compound, system, method, result
third saddle point along the reaction coordinate for Sc–N cleavage by HF₂⁻ in water (ScN modeled as a Sc(OH)₂(H₂O)-NHSc(OH)₂(H₂O) cluster), "3 further explicit waters, etchant at 1 mol/L, a path on which the metal first binds the new group; at this point: Sc-N breaks and H transfer", B3LYP-D4/C-PCM, imaginary-mode frequency νi (magnitude) 272 cm-1
transition state of the gas-phase ligand exchange Ru(Me-amd)2(CO)2 + AlCl3 → Ru(Me-amd)Cl(CO)2 + Al(Me-amd)Cl2, "singlet path, step 1 of 2; Me-amd: N,N'-dimethylacetamidinate", ωB97X-D3(BJ), absolute frequency of the imaginary mode 92 cm-1; q_Hirshfeld (first reactant fragment) 0.36 e
transition state of the gas-phase abstraction Pt(MeCp)(CH3)3 + Br → Pt(cyclo[C(CH2)CHCHCHCH])(CH3)3 + HBr, on the doublet potential energy surface, ωB97X-D3(BJ), absolute frequency of the imaginary mode 201 cm-1; q_Hirshfeld (first reactant fragment) 0.24 e; net spin population on the first reactant fragment 0.79
the transition state of the gas-phase protolysis Ir(Me-amd)(CO)2 + HCl → IrCl(CO)2 + HMe-amd, "singlet path; HMe-amd: N,N'-dimethylacetamidine, Me-amd: N,N'-dimethylacetamidinate", ωB97X-D3(BJ), absolute frequency of the imaginary mode 76 cm-1; q_Hirshfeld (first reactant fragment) 0.41 e
transition state for the gas-phase ligand-exchange reaction ZnH(C₂H₅) + SiH₄ → ZnH₂ + SiH₃CH₂CH₃, reaction path with 2S+1 = 1, ωB97X-D3(BJ), absolute frequency of the imaginary mode 437 cm-1; r(Zn–Si) for the extra bond linking the two reactants 2.40 Å; order of the additional zinc-silicon bond between the two reacting species from Mayer analysis 0.44; q_Hirshfeld (first reactant fragment) 0.10 e
"TS(MoI₄ + N₂H₄ → Mo(NH₂)₂I₄, gas-phase oxidative addition)", step 1 of 2 on the triplet surface, ωB97X-D3(BJ), absolute frequency of the imaginary mode 142 cm-1; q_Hirshfeld (first reactant fragment) -0.29 e; net spin population on the first reactant fragment 1.93
transition state of the gas-phase abstraction Rh(EtCp)(chd) + F → Rh(cyclo[C(CHCH3)CHCHCHCH])(chd) + HF, "doublet path; chd: 1,3-cyclohexadiene", ωB97X-D3(BJ), absolute frequency of the imaginary mode 1430 cm-1; r(Rh–F) for the extra bond linking the two reactants 2.60 Å; order of the additional rhodium-fluorine bond between the two reacting species from Mayer analysis 0.20; q_Hirshfeld (first reactant fragment) 0.30 e; net spin population on the first reactant fragment 0.89